DFT results

TiSi3O8 (P3m1) by HSE -> calculated smallest direct gap 6.175 eV